crystal; space group; system; method; remark; conduction band minimum below the vacuum level [eV]
Sb₃AsTe₆; P2₁/m; (101̄) facet, top layer Te, then Sb, Te and Sb, from the bulk band edges; HSE06; -; 4.4
Cs3CoCl5; I4/mcm; (100) surface, ending in Cs over 2 Cl, from the bulk band edges; HSE06; -; 2.0
V₄OF₁₁; P1; (010) facet, top layer 2 F, then V₂OF, from the bulk band edges; r2SCAN+U; -; 6.2
TiNaRb₃O₄; P2₁/c; (101̄) facet, top layer Na, then Rb, from the bulk band edges; HSE06; -; -0.1
Ca2InNbO6; P21/c; (010) surface, ending in O over O, from the bulk band edges; HSE06; -; 3.0
AlGaO₃; Pna2₁; (010) facet, top layer a half layer of O, then a half layer of O, Al, Ga₂AlO₃, O, O, Ga₂AlO₃, Al and 2 O, from the bulk band edges; r2SCAN; -; 4.0
Ga₄InAgTe₈; C2; (001) facet, top layer a half layer of Te, then Te and AgGa, from the bulk band edges; r2SCAN+rVV10; -; 5.2
GdP₅; P2₁/m; (010) facet, top layer GdP, then P, from the bulk band edges; HSE06; -; 4.0
Sn₃Zn₃Cu₆Se₄S₈; Cm; (201̄) facet, top layer Cu₄Se₃S (out of Cu₆Se₄S₂), then Zn₃Sn₃S₆, from the bulk band edges; r2SCAN; -; 5.2
GaCrB₂O₆; R3̄; (101̄4) facet, top layer 2 O, then GaCrB₂O₂, from the bulk band edges; HSE06; -; 3.4
α-NiMoO4; C2/m; (11-1) surface, ending in 3 O over Mo, from the bulk band edges; HSE06; -; 4.6
H-type lanthanum pyrosilicate; -; (001) facet, top layer O, then O and LaO₂, from the bulk band edges; r2SCAN; -; 0.8
HgCu₂SiSe₃S; Cm; (111̄) facet, top layer a half layer of Hg, then Se, from the bulk band edges; HSE06; -; 4.3
AlSc₂F₉; P3̄m1; (101̄0) facet, top layer a half layer of F, then F, from the bulk band edges; r2SCAN; -; 3.5
Ca3SiO; Pnma; (010) surface, ending in half a plane of Ca over O, from the bulk band edges; HSE06; The ionisation energy lies outside the usual range, so it may be wrong; 1.0
MnCrF4; P21/c; (001) surface, ending in F over F and MnCr, from the bulk band edges; HSE06; -; 2.2
BiCsGeS₄; P2₁/c; (001) facet, top layer Cs, then S, from the bulk band edges; r2SCAN+rVV10; -; 1.9
LuCu2O4; C2/c; (110) surface, ending in half a plane of Cu over LuO, from the bulk band edges; r2SCAN; -; 5.3
iron trialuminide; P4₂/mnm; (101) facet, top layer a half layer of Al, then Fe, from the bulk band edges; r2SCAN; -; 4.3
C6H12Cl2GeSe2; Cmc21; (010) surface, ending in H over GeCSe2, from the bulk band edges; r2SCAN+rVV10; -; 1.9
Bi₂O₆S; C2/c; (110) facet, top layer O (out of 5 O), then O (out of OS), S (out of OS), 4 O (out of 5 O) and Bi, from the bulk band edges; r2SCAN; -; 4.4
2H-MoSe2; P63/mmc; (0001) surface, ending in Se over Mo, from the bulk band edges; r2SCAN+rVV10; -; 4.2
ZnGeAsP; I212121; (011) surface, ending in half a plane of As over Zn, from the bulk band edges; HSE06; -; 3.2
Ba₆Si₂O; P2₁/c; (101̄) facet, top layer Ba, then Ba and Ba, from the bulk band edges; r2SCAN; -; 1.9
Mg₂SrAs₂; P3̄m1; (101̄1) facet, top layer Mg, then As, from the bulk band edges; r2SCAN+rVV10; -; 2.2
stannous monofluorophosphate; P2₁/c; (121) facet, top layer 2 O, then O, from the bulk band edges; r2SCAN+rVV10; -; 3.0
Ag₂GeSeS₂; Cmc2₁; (100) facet, top layer Ag, then S, from the bulk band edges; HSE06; -; 4.6
CaP₇; P2₁/c; (102̄) facet, top layer CaP, then 2 P, from the bulk band edges; r2SCAN; -; 3.3
NiY₂BaO₅; Immm; (010) facet, top layer 2 O, then BaY₂NiO, from the bulk band edges; r2SCAN+U; -; 2.8
Pr₃SbO₇; Cmcm; (201) facet, top layer O (out of PrSbO₂), then PrO (out of PrO₂), O, PrO (out of PrO₂) and PrSbO₂, from the bulk band edges; HSE06; 4f levels left out; 2.5
AlMg₂AgSe₄; I4̄2m; (110) facet, top layer Se, then 2 Mg, from the bulk band edges; r2SCAN+rVV10; -; 3.8
CuLa₃SiS₇; P6₃; (112̄0) facet, top layer La, then LaS, from the bulk band edges; HSE06; -; 1.9